With DFT-r2SCAN, we obtain for Fe₈Rh₃Pt₂Ni₃ [Amm2] (remark: doubtful: it relaxed to a cell whose proportions differ from the given one's by over 8%) a magnetic moment of 1.9 Bohr magnetons per atom.
Calculations on Ni₃In [P6₃/mmc] with LDA (VWN) yield a magnetic moment of 0.0 Bohr magnetons per atom.
Calculations on MnTcF₆ [Fm3̄m] (ferromagnetic (111) sheets with alternating magnetization) with DFT-r2SCAN yield a magnetic moment of 0.0 Bohr magnetons per atom.
With DFT (LDA), we obtain for CrVZrN₃ [P3m1] (biaxially strained by +1.5% in the (0001) plane, cell otherwise fixed) a magnetic moment of 0.3 Bohr magnetons per atom.
Calculations on BaLuCuFeO5 [P4mm] with MVS (remark: not the ground state) yield a magnetic moment of 0.5 Bohr magnetons per atom.
Calculations on Ni₇Ag [Fm3̄m] with HSE12 (remark: doubtful: the run may have ended in a false, metastable or unconverged electronic or spin state) yield a magnetic moment of 0.7 Bohr magnetons per atom.
Calculations on Fe₃SnCd₂ [P4/mmm] (in the unit cell of Fe₃GaCd₂) with DFT-HSE06 yield a magnetic moment of 1.4 Bohr magnetons per atom.
With DFT-r2SCAN, we obtain for AgFeSnSe₄ [Imma] (biaxially strained by +2% in the (001) plane, cell otherwise fixed) a magnetic moment of 0.1 Bohr magnetons per atom.
With DFT-PBEsol, we obtain for MnBiO₄ [I4₁/amd] (all spins aligned parallel) a magnetic moment of 0.3 Bohr magnetons per atom.
With vdW-DF2, we obtain for Ni₅Ge [C2/m] (+2% (100) biaxial strain) a magnetic moment of 0.1 Bohr magnetons per atom.
Calculations on MnFeCo3Ni3 [Cccm] (-1% biaxial strain in the (001) plane) with DFT-PBEsol yield a magnetic moment of 1.4 Bohr magnetons per atom.
With optB88-vdW, we obtain for UPb [P4/mmm] a magnetic moment of 1.5 Bohr magnetons per atom.